DFT results

HSE06 predicts that SrAgCuSi2 [F222] has a density of states within about 0.4 eV of the Fermi energy of 0.266 states/eV per atom and a highest Γ-point phonon frequency of the simulation cell of 394.7 cm⁻¹.

HSE06 predicts that MgPd2 [Fd-3m] (remark: doubtful: it includes the strain energy of another functional's geometry) has a formation energy of -0.49 eV/atom.